At the r2SCAN+rVV10 and r2SCAN level, pseudocubic cadmium indium selenide (remark: signs depend on the cell's orientation) shows a piezoelectric stress constant (e$_{14}$) of 0.26 C/m2 and a piezoelectric stress constant (e$_{36}$) of 0.28 C/m2.
At the r2SCAN+U and HSE06 level, Fe$_{3}$MnTe$_{4}$ (Cm) (remark: signs depend on the cell's orientation) shows a piezoelectric stress constant (e$_{31}$) of 0.11 C/m2, a piezoelectric stress constant (e$_{32}$) of -0.05 C/m2, a piezoelectric stress constant (e$_{33}$) of 0.00 C/m2 and a piezoelectric stress constant (e$_{35}$) of -0.03 C/m2.
According to r2SCAN+rVV10 and r2SCAN, BaCaOSb$_{2}$Sr$_{2}$ (I4mm) (remark: signs depend on the cell's orientation) has a piezoelectric stress constant (e$_{15}$) of 0.34 C/m2, a piezoelectric stress constant (e$_{31}$) of 0.12 C/m2 and a piezoelectric stress constant (e$_{33}$) of -1.08 C/m2.
According to r2SCAN meta-GGA, Mg$_{4}$N$_{12}$OP$_{6}$ (I$\bar{4}$3m) (remark: signs depend on the cell's orientation) has a piezoelectric stress constant (e$_{14}$) of 0.20 C/m2.
At the r2SCAN+rVV10 and r2SCAN level, HLiO$_{3}$PTl (C2) (remark: signs depend on the cell's orientation) shows a piezoelectric stress constant (e$_{14}$) of 0.14 C/m2, a piezoelectric stress constant (e$_{16}$) of -0.10 C/m2, a piezoelectric stress constant (e$_{21}$) of 0.02 C/m2, a piezoelectric stress constant (e$_{22}$) of -0.17 C/m2, a piezoelectric stress constant (e$_{23}$) of -0.08 C/m2 and a piezoelectric stress constant (e$_{25}$) of 0.04 C/m2.
According to r2SCAN+rVV10 and r2SCAN, O$_{7}$STe$_{2}$ (Pmn2$_{1}$) (remark: signs depend on the cell's orientation) has a piezoelectric stress constant (e$_{15}$) of 0.16 C/m2, a piezoelectric stress constant (e$_{24}$) of 0.12 C/m2, a piezoelectric stress constant (e$_{31}$) of 0.71 C/m2, a piezoelectric stress constant (e$_{32}$) of 0.53 C/m2 and a piezoelectric stress constant (e$_{33}$) of 0.95 C/m2.
According to r2SCAN meta-GGA, ZnTa$_{2}$O$_{6}$ (zinc tantalate) (Imm2) (remark: signs depend on the cell's orientation) has a piezoelectric stress constant (e$_{15}$) of 4.91 C/m2, a piezoelectric stress constant (e$_{24}$) of 0.27 C/m2, a piezoelectric stress constant (e$_{31}$) of -0.28 C/m2, a piezoelectric stress constant (e$_{32}$) of -0.43 C/m2 and a piezoelectric stress constant (e$_{33}$) of -0.06 C/m2.
According to r2SCAN+U and HSE06, MoO$_{6}$SiV$_{2}$ (P1) (remark: signs depend on the cell's orientation) has a piezoelectric stress constant (e$_{21}$) of -0.10 C/m2, a piezoelectric stress constant (e$_{22}$) of 0.31 C/m2, a piezoelectric stress constant (e$_{23}$) of -0.07 C/m2, a piezoelectric stress constant (e$_{24}$) of 0.54 C/m2, a piezoelectric stress constant (e$_{25}$) of 0.32 C/m2 and a piezoelectric stress constant (e$_{26}$) of -0.03 C/m2.